GW (G₀W₀@PBEsol) gives delafossite CuInO2 a calculated smallest direct gap of 1.924 eV.
HSE predicts that Rb4HClBr2 (P2/m) (-1% uniaxial strain along [001]) has a calculated smallest direct gap of 4.706 eV, an energy relative to the unstrained cell of 0.184 meV/atom and a uniaxial stress, positive in tension of -0.155 GPa.
HSE gives Cd4Hg2S4TeSe (P1, #1) (under biaxial strain of +4.5% in the (001) plane, other dimensions fixed) a calculated smallest direct gap of 0.935 eV.
In the lab, unstrained CdTe (cubic, F-43m) shows a band gap of 1.44 eV (direct). HSE gives cinnabar-type CdTe (P3121) (+0.5% uniaxial strain along [1-100]) a calculated smallest direct gap of 0.918 eV, an energy relative to the unstrained cell of 0.107 meV/atom and a uniaxial stress, positive in tension of 0.224 GPa.